Calculated properties

Calculations on an H atom (neighbours Ga at 1.60 Å (which has 3 O), Zn at 1.87 Å (4 O), In at 2.44 Å (4 O); nearest O at 2.63 and 2.65 Å) at an O vacancy holding one H (charge 0; as H on metal; the missing O was bonded to 1 In, 1 Ga and 1 Zn; nearest metals Ga at 1.7 Å, Zn at 2.2 Å, In at 2.3 Å, Ga at 2.8 Å and Ga at 3.3 Å) in low-density amorphous InGaZnO4 (5.53 g/cm³) with LAK on r2SCAN geometries (remark: not checked against measurements; a learned potential made the glass; it may ionize in a larger cell; this form is never the stable one in HSE06) yield an isotropic ¹H hyperfine coupling of 14 MHz, a principal ¹H hyperfine value (smallest in size) of 7.2 MHz, a principal ¹H hyperfine value (middle in size) of 7.3 MHz and a principal ¹H hyperfine value (largest in size) of 27.4 MHz.